DFT results

Task: estimate the HSE06 result for Ca2ZnNSb (P21/m).
Answer: average Ca nearest-neighbor distance 2.429 Å

Q: What does HSE06 give for a neutral Ag vacancy (9-fold site) in Mg6YAg4 (P-6m2) (33-atom cell, from the pure elements) (remark: doubtful: it includes the strain energy of another functional's geometry)?
A: The E_form is 0.41 eV.